Simulation summary

Mg2Cd2S3Te (space group No. 160) by hybrid DFT (HSE06) → calculated smallest direct gap 1.396 eV
C6H4F4Br2P2 (space group No. 2) by HSE06+D3 → calculated smallest direct gap 3.887 eV, hole mass (harmonic mean over directions) 3.011 m_e
C6H14N4O6 (space group P21/c), +4.5% biaxial strain in the (100) plane by HSE06+D3 → calculated smallest direct gap 4.786 eV, hole mass (harmonic mean over directions) 5.798 m_e, energy relative to the unstrained cell 1.775 meV/atom, mean in-plane stress, positive in tension 0.771 GPa
Zn8SeTe7 (space group No. 25) by HISS → calculated smallest direct gap 2.340 eV, hole mass (harmonic mean over directions) 0.248 m_e
LiRhSe2 (space group No. 164), under an applied pressure of 16 GPa by r²SCAN+rVV10 → calculated smallest direct gap 0.735 eV
BaHf4O9 (space group No. 59) by GW (G0W0@PBE) → calculated smallest direct gap 5.901 eV
HfGeSi2O8 (space group Pm) by DFT (PBEsol) → calculated smallest direct gap 1.935 eV
KCaClBr2 (space group No. 63) by PBE0 → calculated smallest direct gap 6.735 eV